crystal, space group, case, method, remark, result
IrPt2S6, C2/m, "2D slab, 1 layer", r2SCAN+D3(BJ), -, E_f -0.36 eV per atom
SrMnTeO6, P312, "neutral O vacancy, 27-atom cell", PBEsol+DMFT, -, largest persistent d-electron local moment in the paramagnet 3.080 μB; instantaneous d-shell moment (maximum over sites) 3.280 μB
indium(III) antimonide, Cmcm, "Co dopant on an In site (site 1 of 2), 16.7% Co", PBEsol, "doubtful: the cells may differ in a second way, such as a distortion that only some of them made, so their differences needn't come from the stated change", DOS within ~0.4 eV of E_F 0.519 states/eV per atom
B4PAsSb2, Pmm2, "N substituting for As, 1 in 8", r2SCAN, -, ΔE_sub 2.14 eV